Task: estimate the r2SCAN + a Boltzmann size-effect model result for delta′-Al3Li (single-crystalline, (111) top surface, I ∥ [10-1], specularity parameter p = 0 at all surfaces) (remark: not checked against measurements; its bulk resistivity comes from a calculation that missed its lab check).
Answer: film resistivity ρ at t = 5 nm, T = 295 K 10.7 μΩ-cm, film resistivity ρ at t = 10 nm, T = 295 K 7.91 μΩ-cm and film resistivity ρ at t = 20 nm, T = 295 K 6.33 μΩ-cm

Q: What does r2SCAN + a Boltzmann size-effect model give for LiPtGa2 (space group Fm-3m, No. 225) (single-crystalline, (001) top surface, I ∥ [110], specularity parameter p = 0 at all surfaces) (remark: not checked against measurements; its bulk resistivity comes from a calculation that missed its lab check)?
A: The film resistivity ρ at t = 5 nm, T = 295 K is 21.7 μΩ-cm, the film resistivity ρ at t = 10 nm, T = 295 K is 16.4 μΩ-cm and the film resistivity ρ at t = 20 nm, T = 295 K is 13.4 μΩ-cm.

Q: What does r2SCAN + a Boltzmann size-effect model give for Rh2Si (space group Pnma) ((101) top surface, current along [010], single crystal with fully diffuse surfaces) (remark: not checked against measurements; its bulk resistivity comes from a calculation that missed its lab check)?
A: The film resistivity ρ at t = 5 nm, T = 295 K is 82.6 μΩ-cm, the film resistivity ρ at t = 10 nm, T = 295 K is 72.6 μΩ-cm and the film resistivity ρ at t = 20 nm, T = 295 K is 67.8 μΩ-cm.

Task: estimate the r2SCAN + a Boltzmann size-effect model result for D023 Al3Zr (space group I4/mmm) ((100) top surface, current in that plane and perpendicular to [010], single crystal with fully diffuse surfaces, D023 structure) (remark: not checked against measurements; its bulk resistivity comes from a calculation that missed its lab check).
Answer: film resistivity ρ at t = 5 nm, T = 295 K 41.8 μΩ-cm, film resistivity ρ at t = 10 nm, T = 295 K 30.9 μΩ-cm and film resistivity ρ at t = 20 nm, T = 295 K 24.1 μΩ-cm